crystal  symmetry  system  functional  remark  result
diffusion of the pair of substitutional S and a vacancy on Co sites along the Σ11 (113)[1-10] symmetric tilt grain boundary in fluorite CoSi2  -  -  r²SCAN  not checked against measurements; a path might leave an antisite behind; not relaxed in its magnetic state; a lower path may exist  migration energy barrier in the [33-2] direction 4.70 eV; lowest-direction migration energy relative to bulk 1.88 eV; migration barrier in the easiest direction minus the bulk's, plus the segregation energy -0.65 eV
Al1 Ni1  Pm-3m  vacancy-mediated migration of potassium, replacing nickel, with a nickel-site vacancy as its partner  RPBE on r²SCAN geometries  not checked against measurements; an upper bound; activation energies built on it missed their lab check  3D migration barrier 2.46 eV; E_saddle,max (solute hops) − E_min (solute–vacancy pair) 0.18 eV
diffusion of the interstitial H in bulk C54 TiSi2  -  -  r²SCAN+rVV10  the same calculation in r2SCAN missed its lab check  activation barrier for migration 0.40 eV
ZrC  Fm-3m  Re migration by the vacancy mechanism, on Zr's site, paired with a vacancy of Zr  RPBE on r²SCAN geometries  not checked against measurements; a lower path may be missing; activation energies built on it missed their lab check  3D migration barrier 4.97 eV; E_saddle,max (solute hops) − E_min (solute–vacancy pair) 4.97 eV